{"compound": "CrB-type SrSi", "space_group": "Cmcm", "method": "r2SCAN + spin-orbit coupling", "remark": "The undoped crystal's own electrons and holes change the coefficient by 10 μV/K or more up to 10²¹ per cm³ at 300 K, up to 10²¹ at 600 K and up to 10²¹ at 900 K, and the second set's often at heavier doping and lower temperature too. Those values, of which some even have their sign reversed, hang on the overlap, and on giving electrons and holes the same relaxation time. r2SCAN can close a real gap", "Seebeck coefficient at zero doping and 300 K with 1/τ(E) ∝ DOS(E) [uV/K]": 12, "Seebeck coefficient at zero doping and 600 K with 1/τ(E) ∝ DOS(E) [uV/K]": 22, "Seebeck coefficient at zero doping and 900 K with 1/τ(E) ∝ DOS(E) [uV/K]": 27}
{"compound": "LaYV2O8", "space_group": "I-4m2", "method": "DFT (r2SCAN)", "remark": "signs depend on the cell's orientation", "frequency-doubling coefficient d31 [pm/V]": -0.58}
{"compound": "VO2", "space_group": "Pbca", "system": "at 600 kelvin", "method": "r2SCAN+U", "remark": "These force constants put the top of the spectrum at 813 cm⁻¹, where frozen waves give 856, so the fit is doubtful", "lattice thermal conductivity κL of an individual 100 nm crystallite along the a axis [W/m·K]": 5.1, "phonon thermal conductivity in the b direction inside one 100 nm grain [W/m·K]": 4.6, "c-axis lattice thermal conductivity of a single 100 nm grain [W/m·K]": 5.5}
{"compound": "Ba6TeSe4", "space_group": "Cmcm", "system": "at 300 K", "method": "r2SCAN+rVV10", "third-order anharmonic force in classically sampled thermal configurations as a percent of the harmonic force": 22, "four-phonon scattering as a percentage of all scattering of heat-carrying phonons": 14, "100 × κC/(κP + κC)": 9}